First-principles data

TaNb$_7$ [#139]; r2SCAN meta-GGA; elastic constant (C11): 216 GPa; elastic constant (C12): 176 GPa; elastic constant (C13): 141 GPa; elastic constant (C33): 254 GPa; elastic constant (C44): 17.8 GPa; elastic constant (C66): 58.4 GPa
YbMn2As2 [P-3m1]; r2SCAN meta-GGA; elastic constant (C11): 121 GPa; elastic constant (C12): 39.5 GPa; elastic constant (C13): 30.6 GPa; elastic constant (C33): 114 GPa; elastic constant (C44): 48.5 GPa; elastic constant (C14): 9.0 GPa